DFT results

Task: estimate the PBEsol result for Lu2HfO5 (space group Cmcm).
Answer: incompressibility 159 GPa

Task: estimate the PBEsol result for IrLaSr (space group Cmcm, orthorhombic) (in the SrLaCo lattice).
Answer: lowest optical phonon frequency at Γ (imaginary shown as negative) 36.94 cm^-1